| crystal | system | method | remark | nuclear quadrupole coupling constant C_Q of ⁶⁷Zn [MHz] |
|---|---|---|---|---|
| a-InGaZnO4 at a low density of 5.24 g/cm³ | Zn atom (bonded to 4 O at 1.89 to 2.05 Å) (the lower in coupling of 2 such), sample 1, generated by quenching, no defect introduced | LAK on r2SCAN geometries | such values missed their lab check; a learned potential made the glass | 18.0 |